DFT results

GGA-PBEsol run on tetragonal Al2Ir3Mo (P4/mmm, No. 123) finished: mean atomic volume = 13.7 Å3/atom
GGA-PBEsol run on Ag2Au3Sn (C2) (remark: doubtful: two programs disagree under PBEsol) finished: absorption index k at 589 nm = 4.141, refractive index at a wavelength of 193 nm = 1.384